Computed values

Co4WTi (space group F-43m, cubic) by DFT (PBE) (remark: doubtful: it includes the strain energy of another functional's geometry) => energy of formation -0.07 eV/atom